Computed values

Q: What does GGA-PBEsol give for the (110) facet of TaW5Mo4 [P4/mmm, No. 123] (d_slab = 4.5 Å)?
A: The workfunction is 4.6 eV.